Computed values

Compound & Space group & Case & Theory & Remark & Result \\
\hline
full-Heusler SnPd$_2$Sc & - & after r2SCAN structural relaxation & PBEsol + Boltzmann transport with a constant relaxation time & the same calculation in r2SCAN missed its lab check on Hall coefficients for a constant mean free path & ordinary low-field Hall coefficient R$_H$ at 295 K (negative for electrons) 3.83 ×10⁻¹⁰ m³/C \\
SrRh2P2 & I4/mmm & r2SCAN structure & HSE06 + Boltzmann transport with a constant relaxation time & the same calculation in r2SCAN missed its lab check on Hall coefficients for a constant mean free path; the mean Hall coefficient's sign depends on the scattering that is assumed & ordinary low-field Hall coefficient R$_H$ for B ∥ a at 295 K (negative for electrons) 1.05 ×10⁻¹⁰ m³/C; ordinary weak-field Hall coefficient at 295 K with the field along the c axis (negative for electron-like carriers) -0.600 ×10⁻¹⁰ m³/C; directionally averaged low-field Hall coefficient R$_0$ at T = 295 K 0.497 ×10⁻¹⁰ m³/C \\
AlB2-type zirconium diboride & No. 191 & after r2SCAN structural relaxation & r2SCAN + SOC + Boltzmann transport with a constant relaxation time & the same calculation in r2SCAN missed its lab check on Hall coefficients for a constant mean free path & ordinary low-field Hall coefficient R$_H$ for B ∥ a at 295 K (negative for electrons) -23.0 ×10⁻¹⁰ m³/C; ordinary weak-field Hall coefficient at 295 K with the field along the c axis (negative for electron-like carriers) -13.9 ×10⁻¹⁰ m³/C; directionally averaged low-field Hall coefficient R$_0$ at T = 295 K -20.0 ×10⁻¹⁰ m³/C \\
TaReSi & Ima2 & r2SCAN structure, axes c < a < b & LAK + Boltzmann transport with a constant mean free path & the same calculation in r2SCAN missed its lab check & ordinary low-field Hall coefficient R$_H$ for B ∥ a at 295 K (negative for electrons) 6.54 ×10⁻¹⁰ m³/C; ordinary R$_H$ (B ∥ b, B → 0, 295 K) -12.7 ×10⁻¹⁰ m³/C; ordinary weak-field Hall coefficient at 295 K with the field along the c axis (negative for electron-like carriers) 2.62 ×10⁻¹⁰ m³/C; directionally averaged low-field Hall coefficient R$_0$ at T = 295 K -1.18 ×10⁻¹⁰ m³/C \\
palladium silver phosphide (Pd$_5$AgP) & No. 123 & after r2SCAN structural relaxation & r2SCAN + SOC + Boltzmann transport with a constant relaxation time & the same calculation in r2SCAN missed its lab check on Hall coefficients for a constant mean free path & ordinary low-field Hall coefficient R$_H$ for B ∥ a at 295 K (negative for electrons) -1.73 ×10⁻¹⁰ m³/C; ordinary weak-field Hall coefficient at 295 K with the field along the c axis (negative for electron-like carriers) -1.71 ×10⁻¹⁰ m³/C; directionally averaged low-field Hall coefficient R$_0$ at T = 295 K -1.72 ×10⁻¹⁰ m³/C \\
LaMo$_6$S$_8$ (lanthanum molybdenum sulfide) & No. 148 & after r2SCAN structural relaxation & LAK + Boltzmann transport with a constant relaxation time & the same calculation in r2SCAN missed its lab check on Hall coefficients for a constant mean free path; so anisotropic that a polycrystal's value can lie far from the mean & ordinary low-field Hall coefficient R$_H$ for B ∥ a at 295 K (negative for electrons) 11.2 ×10⁻¹⁰ m³/C; ordinary weak-field Hall coefficient at 295 K with the field along the c axis (negative for electron-like carriers) 53.7 ×10⁻¹⁰ m³/C; directionally averaged low-field Hall coefficient R$_0$ at T = 295 K 25.4 ×10⁻¹⁰ m³/C \\
Y-Mg-Cu compound YMg$_4$Cu & No. 65 & at the r2SCAN equilibrium geometry, lattice constants ordered c < a < b & HSE06 + Boltzmann transport with a constant mean free path & the same calculation in r2SCAN missed its lab check; a component's sign depends on the scattering that is assumed; so anisotropic that a polycrystal's value can lie far from the mean & ordinary low-field Hall coefficient R$_H$ for B ∥ a at 295 K (negative for electrons) -0.372 ×10⁻¹⁰ m³/C; ordinary R$_H$ (B ∥ b, B → 0, 295 K) -0.037 ×10⁻¹⁰ m³/C; ordinary weak-field Hall coefficient at 295 K with the field along the c axis (negative for electron-like carriers) -4.31 ×10⁻¹⁰ m³/C; directionally averaged low-field Hall coefficient R$_0$ at T = 295 K -1.57 ×10⁻¹⁰ m³/C \\
MgCd & Pmma & r2SCAN structure, axes b < a < c & PBEsol + Boltzmann transport with a constant mean free path & the same calculation in r2SCAN missed its lab check & ordinary low-field Hall coefficient R$_H$ for B ∥ a at 295 K (negative for electrons) 1.82 ×10⁻¹⁰ m³/C; ordinary R$_H$ (B ∥ b, B → 0, 295 K) 0.328 ×10⁻¹⁰ m³/C; ordinary weak-field Hall coefficient at 295 K with the field along the c axis (negative for electron-like carriers) 1.82 ×10⁻¹⁰ m³/C; directionally averaged low-field Hall coefficient R$_0$ at T = 295 K 1.32 ×10⁻¹⁰ m³/C \\
barium magnesium silicide (BaMg$_2$Si$_2$) & No. 139 & after r2SCAN structural relaxation & PBEsol + Boltzmann transport with a constant relaxation time & the same calculation in r2SCAN missed its lab check on Hall coefficients for a constant mean free path & ordinary low-field Hall coefficient R$_H$ for B ∥ a at 295 K (negative for electrons) 7.81 ×10⁻¹⁰ m³/C; ordinary weak-field Hall coefficient at 295 K with the field along the c axis (negative for electron-like carriers) 1.60 ×10⁻¹⁰ m³/C; directionally averaged low-field Hall coefficient R$_0$ at T = 295 K 5.74 ×10⁻¹⁰ m³/C \\
niobium nitride (Nb$_4$N$_5$) & No. 87 & after r2SCAN structural relaxation & LAK + Boltzmann transport with a constant mean free path & the same calculation in r2SCAN missed its lab check; so anisotropic that a polycrystal's value can lie far from the mean & ordinary low-field Hall coefficient R$_H$ for B ∥ a at 295 K (negative for electrons) -2.44 ×10⁻¹⁰ m³/C; ordinary weak-field Hall coefficient at 295 K with the field along the c axis (negative for electron-like carriers) -12.3 ×10⁻¹⁰ m³/C; directionally averaged low-field Hall coefficient R$_0$ at T = 295 K -5.74 ×10⁻¹⁰ m³/C \\
strontium iridium phosphide (SrIrP) & No. 198 & after r2SCAN structural relaxation & HSE06 + Boltzmann transport with a constant relaxation time & the same calculation in r2SCAN missed its lab check on Hall coefficients for a constant mean free path & ordinary low-field Hall coefficient R$_H$ at 295 K (negative for electrons) 9.90 ×10⁻¹⁰ m³/C \\
Co-Be compound CoBe$_{12}$ & No. 139 & after r2SCAN structural relaxation & r2SCAN + Boltzmann transport with a constant mean free path & this method missed its lab check & ordinary low-field Hall coefficient R$_H$ for B ∥ a at 295 K (negative for electrons) 5.02 ×10⁻¹⁰ m³/C; ordinary weak-field Hall coefficient at 295 K with the field along the c axis (negative for electron-like carriers) -4.37 ×10⁻¹⁰ m³/C; directionally averaged low-field Hall coefficient R$_0$ at T = 295 K 1.89 ×10⁻¹⁰ m³/C \\
calcium platinum germanide (CaPtGe) & No. 62 & r²SCAN meta-GGA geometry, axes labelled c, a, b from longest to shortest & HSE06 + Boltzmann transport with a constant mean free path & the same calculation in r2SCAN missed its lab check; a component's sign depends on the scattering that is assumed & ordinary low-field Hall coefficient R$_H$ for B ∥ a at 295 K (negative for electrons) 4.12 ×10⁻¹⁰ m³/C; ordinary R$_H$ (B ∥ b, B → 0, 295 K) -0.269 ×10⁻¹⁰ m³/C; ordinary weak-field Hall coefficient at 295 K with the field along the c axis (negative for electron-like carriers) -3.20 ×10⁻¹⁰ m³/C; directionally averaged low-field Hall coefficient R$_0$ at T = 295 K 0.217 ×10⁻¹⁰ m³/C \\
La2B3Cl & P-6m2 & r2SCAN structure & r2SCAN + Boltzmann transport with a constant relaxation time & this method missed its lab check on Hall coefficients for a constant mean free path; the mean Hall coefficient's sign depends on the scattering that is assumed & ordinary low-field Hall coefficient R$_H$ for B ∥ a at 295 K (negative for electrons) 5.71 ×10⁻¹⁰ m³/C; ordinary weak-field Hall coefficient at 295 K with the field along the c axis (negative for electron-like carriers) 31.9 ×10⁻¹⁰ m³/C; directionally averaged low-field Hall coefficient R$_0$ at T = 295 K 14.5 ×10⁻¹⁰ m³/C \\
CaZnGe & P63/mmc & r2SCAN structure & r2SCAN + Boltzmann transport with a constant mean free path & this method missed its lab check; the mean Hall coefficient's sign depends on the scattering that is assumed; the bands' parts of the mean Hall coefficient nearly cancel, so unequal scattering could change even its sign & ordinary low-field Hall coefficient R$_H$ for B ∥ a at 295 K (negative for electrons) -112 ×10⁻¹⁰ m³/C; ordinary weak-field Hall coefficient at 295 K with the field along the c axis (negative for electron-like carriers) 99.6 ×10⁻¹⁰ m³/C; directionally averaged low-field Hall coefficient R$_0$ at T = 295 K -41.2 ×10⁻¹⁰ m³/C \\
ThCr2Si2-type Ir$_2$LaSi$_2$ & - & after r2SCAN structural relaxation & HSE06 + Boltzmann transport with a constant mean free path & the same calculation in r2SCAN missed its lab check; so anisotropic that a polycrystal's value can lie far from the mean & ordinary low-field Hall coefficient R$_H$ for B ∥ a at 295 K (negative for electrons) 4.32 ×10⁻¹⁰ m³/C; ordinary weak-field Hall coefficient at 295 K with the field along the c axis (negative for electron-like carriers) 0.521 ×10⁻¹⁰ m³/C; directionally averaged low-field Hall coefficient R$_0$ at T = 295 K 3.05 ×10⁻¹⁰ m³/C \\
hafnium copper silicide (Hf$_3$Cu$_4$Si$_4$) & No. 71 & r2SCAN-relaxed structure, a < b < c & PBEsol + Boltzmann transport with a constant relaxation time & the same calculation in r2SCAN missed its lab check on Hall coefficients for a constant mean free path & ordinary low-field Hall coefficient R$_H$ for B ∥ a at 295 K (negative for electrons) -0.237 ×10⁻¹⁰ m³/C; ordinary R$_H$ (B ∥ b, B → 0, 295 K) 3.48 ×10⁻¹⁰ m³/C; ordinary weak-field Hall coefficient at 295 K with the field along the c axis (negative for electron-like carriers) 7.44 ×10⁻¹⁰ m³/C; directionally averaged low-field Hall coefficient R$_0$ at T = 295 K 3.56 ×10⁻¹⁰ m³/C \\
Ba3Al5 & P63/mmc & r2SCAN structure & LAK + Boltzmann transport with a constant relaxation time & the same calculation in r2SCAN missed its lab check on Hall coefficients for a constant mean free path; the mean Hall coefficient's sign depends on the scattering that is assumed & ordinary low-field Hall coefficient R$_H$ for B ∥ a at 295 K (negative for electrons) 2.35 ×10⁻¹⁰ m³/C; ordinary weak-field Hall coefficient at 295 K with the field along the c axis (negative for electron-like carriers) -11.2 ×10⁻¹⁰ m³/C; directionally averaged low-field Hall coefficient R$_0$ at T = 295 K -2.18 ×10⁻¹⁰ m³/C \\
Hf-Au-Ga compound HfAuGa & No. 187 & - & r2SCAN + Boltzmann transport with electron-phonon scattering & this method missed its lab check on Hall coefficients for a constant mean free path & ordinary low-field Hall coefficient R$_H$ for B ∥ a at 295 K (negative for electrons) 32.5 ×10⁻¹⁰ m³/C; ordinary weak-field Hall coefficient at 295 K with the field along the c axis (negative for electron-like carriers) 53.3 ×10⁻¹⁰ m³/C; directionally averaged low-field Hall coefficient R$_0$ at T = 295 K 39.5 ×10⁻¹⁰ m³/C; 295 K Hall mobility calculated from directional means (phonon scattering only) 74 cm² V⁻¹ s⁻¹ \\
Ni-Ga compound Ni$_2$Ga$_3$ & No. 164 & after r2SCAN structural relaxation & LAK + Boltzmann transport with a constant mean free path & the same calculation in r2SCAN missed its lab check & ordinary low-field Hall coefficient R$_H$ for B ∥ a at 295 K (negative for electrons) 2.26 ×10⁻¹⁰ m³/C; ordinary weak-field Hall coefficient at 295 K with the field along the c axis (negative for electron-like carriers) 3.54 ×10⁻¹⁰ m³/C; directionally averaged low-field Hall coefficient R$_0$ at T = 295 K 2.69 ×10⁻¹⁰ m³/C \\
hafnium zinc antimonide (Hf$_5$ZnSb$_3$) & No. 193 & after r2SCAN structural relaxation & PBEsol + Boltzmann transport with a constant mean free path & the same calculation in r2SCAN missed its lab check & ordinary low-field Hall coefficient R$_H$ for B ∥ a at 295 K (negative for electrons) 3.24 ×10⁻¹⁰ m³/C; ordinary weak-field Hall coefficient at 295 K with the field along the c axis (negative for electron-like carriers) -11.0 ×10⁻¹⁰ m³/C; directionally averaged low-field Hall coefficient R$_0$ at T = 295 K -1.52 ×10⁻¹⁰ m³/C \\
zirconium copper phosphide (Zr$_4$CuP) & No. 124 & after r2SCAN structural relaxation & LAK + Boltzmann transport with a constant relaxation time & the same calculation in r2SCAN missed its lab check on Hall coefficients for a constant mean free path & ordinary low-field Hall coefficient R$_H$ for B ∥ a at 295 K (negative for electrons) 0.665 ×10⁻¹⁰ m³/C; ordinary weak-field Hall coefficient at 295 K with the field along the c axis (negative for electron-like carriers) 0.782 ×10⁻¹⁰ m³/C; directionally averaged low-field Hall coefficient R$_0$ at T = 295 K 0.704 ×10⁻¹⁰ m³/C \\
hexagonal ZrP & P63/mmc & r2SCAN structure & HSE06 + Boltzmann transport with a constant mean free path & the same calculation in r2SCAN missed its lab check & ordinary low-field Hall coefficient R$_H$ for B ∥ a at 295 K (negative for electrons) -13.4 ×10⁻¹⁰ m³/C; ordinary weak-field Hall coefficient at 295 K with the field along the c axis (negative for electron-like carriers) -6.02 ×10⁻¹⁰ m³/C; directionally averaged low-field Hall coefficient R$_0$ at T = 295 K -10.9 ×10⁻¹⁰ m³/C \\
SrPd2Sb2 & P4/nmm & r2SCAN structure & LAK + Boltzmann transport with a constant mean free path & the same calculation in r2SCAN missed its lab check; so anisotropic that a polycrystal's value can lie far from the mean & ordinary low-field Hall coefficient R$_H$ for B ∥ a at 295 K (negative for electrons) 2.34 ×10⁻¹⁰ m³/C; ordinary weak-field Hall coefficient at 295 K with the field along the c axis (negative for electron-like carriers) -2.10 ×10⁻¹⁰ m³/C; directionally averaged low-field Hall coefficient R$_0$ at T = 295 K 0.863 ×10⁻¹⁰ m³/C \\